Calculated properties

the reaction CH3CH(CH3)OH* → CH3CH(CH2)OH* + H* on Ru(0001) precovered with 1.3 hfac per nm², 1.59 nm² cell, hfac: hexafluoroacetylacetonate / rev-vdW-DF2 (remark: this method missed its lab check on clean surfaces' barriers; the clean surface's cell may differ in width) / energy of the transition state less that on the clean surface, both relative to the gas: -0.51 eV
(CH3)2NNH2* → N(CH3)2* + NH2* over Mo(110) precovered with acetylacetonate at 2.3 nm⁻², 1.75 nm² cell, acac: acetylacetonate / optB88-vdW//rev-vdW-DF2 (remark: the same calculation in rev-vdW-DF2 missed its lab check on clean surfaces' barriers; the layer has a lower arrangement that the search missed; the clean surface's cell may differ in width) / energy of the transition state less that on the clean surface, both relative to the gas: 0.74 eV
step HCOOH* → HCO* + OH* on the (111) surface of rhodium precovered with 1.9 (Cp) per nm², 1.57 nm² cell / r²SCAN+rVV10//rev-vdW-DF2 (remark: the same calculation in rev-vdW-DF2 missed its lab check on clean surfaces' barriers; the slab's lower magnetic state isn't used; the clean surface's cell may differ in width) / energy of the transition state less that on the clean surface, both relative to the gas: -0.15 eV
Ir(acac)(CO)2(ads) → Ir(CH3C(O)CC(CH3)O)(CO)2(ads) + H(ads) on Ir(211) at a preadsorbed Si coverage of 2.2 nm⁻², 1.82 nm² cell, acac: acetylacetonate / r²SCAN+rVV10//rev-vdW-DF2 (remark: the same calculation in rev-vdW-DF2 missed its lab check on clean surfaces' barriers; it binds differently on the clean surface) / energy of the transition state less that on the clean surface, both relative to the gas: 0.67 eV